Computed values

Task: estimate the r²SCAN on HSE06 geometries result for Cu_C in diamond (C) (charge -1, spin 1, about C2v symmetry, nucleus: C with 4 C at 1.53 to 1.55 Å, 3.93 Å from the atom with the most spin, mean of 2 alike).
Answer: Voronoi atomic spin population ρ 0.030 electrons

Q: What does DD-PBE0 on HSE06 geometries give for Fe_i in zinc-blende Si0.5Ge0.5 (an ordered alloy, charge 0, spin 1, about Td symmetry, nucleus: Si with 4 Ge at 2.40 to 2.42 Å and 1 Fe at 2.42 Å, 2.42 Å from the atom with the most spin, mean of 4 alike)?
A: The Voronoi atomic spin population ρ is 0.017 electrons.

Q: What does PBEsol on HSE06 geometries give for a nearest-neighbor S_Si–Al_Si pair in Si-I (charge 0, spin 1/2, about Cs symmetry, nucleus: Si with 4 Si at 2.35 to 2.36 Å, 3.66 Å from the atom with the most spin)?
A: The Voronoi atomic spin population ρ is 0.018 electrons.

Q: What does r²SCAN on HSE06 geometries give for a nearest-neighbor F_i–Ge_In pair in c-In2O3 (charge +1, spin 1/2, on the In site with 6 O at a mean 2.18 Å, about C1 symmetry, nucleus: F with 2 In at 2.10 to 2.14 Å and 1 O at 2.34 Å, part of the defect, 2.34 Å from the atom with the most spin) (remark: a lower, rearranged state exists)?
A: The Voronoi atomic spin population ρ is 0.056 electrons.

Task: estimate the DD-PBE0 on HSE06 geometries result for a nearest-neighbor V_N–Ti_Si pair in beta-Si3N4 (charge -3, spin 1, on the N site with 3 Si at a mean 1.74 Å, about Cs symmetry, nucleus: Si with 4 N at 1.71 to 1.75 Å, 5.14 Å from the atom with the most spin, mean of 2 alike) (remark: the ground state is unsure).
Answer: Voronoi atomic spin population ρ 0.003 electrons

Q: What does hybrid DFT (HSE06) give for O on N's site next to a vacancy of Si in Si2N2O [Cmc21] (charge 0, spin 1/2, about C1 symmetry, nucleus: Si with 1 O at 1.61 Å and 3 N at 1.69 to 1.79 Å, 2.51 Å from the atom with the most spin)?
A: The Voronoi atomic spin population ρ is 0.012 electrons, the PAW-sphere s spin population of the atom is 0.001 electrons, the local p-channel spin population (PAW-sphere projection) is 0.001 electrons and the integrated d spin density inside the atomic PAW sphere is 0.005 electrons.

Q: What does PBEsol on HSE06 geometries give for a vacancy of In in zinc-blende InP [F-43m] (charge -2, spin 1/2, about C3v symmetry, nucleus: P with 3 In at 2.56 Å, with the most spin)?
A: The Voronoi atomic spin population ρ is 0.564 electrons.

Q: What does PBEsol on HSE06 geometries give for N on O's site next to Si on Hf's site in monoclinic HfO2 [P21/c] (charge +2, spin 1/2, on the O site with 3 Hf at a mean 2.08 Å, about C1 symmetry, nucleus: Hf with 7 O at 2.03 to 2.28 Å, 4.37 Å from the atom with the most spin)?
A: The Voronoi atomic spin population ρ is 0.004 electrons.

Task: estimate the r²SCAN on HSE06 geometries result for O_i in rutile SnO2 [P42/mnm, no. 136] (charge +1, spin 1/2, about C1 symmetry, nucleus: Sn with 6 O at 2.06 to 2.07 Å, 4.27 Å from the atom with the most spin).
Answer: Voronoi atomic spin population ρ 0.000 electrons

Q: What does DD-PBE0 on HSE06 geometries give for a nearest-neighbor Ga_Si–C_Si pair in α-quartz SiO2 [P3221, no. 154] (charge 0, spin 1/2, about C1 symmetry, nucleus: Si with 4 O at 1.61 to 1.62 Å, 3.52 Å from the atom with the most spin)?
A: The Voronoi atomic spin population ρ is 0.000 electrons.

Task: estimate the r²SCAN on HSE06 geometries result for F_O in corundum (Al2O3) (charge 0, spin 1/2, about C2 symmetry, nucleus: F with 2 Al at 1.78 Å, part of the defect, 2.5 Å from the atom with the most spin) (remark: this charge is never the stable one).
Answer: Voronoi atomic spin population ρ 0.163 electrons

Q: What does DD-PBE0 on HSE06 geometries give for F_i in α-GaN (charge 0, spin 1/2, about Cs symmetry, nucleus: Ga with 4 N at 1.93 to 1.95 Å, 4.1 Å from the atom with the most spin, mean of 2 alike) (remark: this charge is never the stable one)?
A: The Voronoi atomic spin population ρ is 0.003 electrons.

Task: estimate the r²SCAN on HSE06 geometries result for As on Si's site next to a vacancy of Si in 4H-SiC [P63mc] (4H polytype, charge -1, spin 1, on the quasi-cubic site of Si and the quasi-cubic site of Si, about C1 symmetry, nucleus: Si with 4 C at 1.83 to 1.90 Å, 1.83 Å from the atom with the most spin, the higher in isotropic coupling's size of 2 such).
Answer: Voronoi atomic spin population ρ 0.003 electrons

Q: What does r²SCAN on HSE06 geometries give for a nearest-neighbor V_O–V_O pair in hafnon (HfSiO4) (charge -3, spin 1/2, about C1 symmetry, nucleus: Hf with 6 O at 2.11 to 2.68 Å and 1 Hf at 3.06 Å, 3.06 Å from the atom with the most spin)?
A: The Voronoi atomic spin population ρ is 0.212 electrons.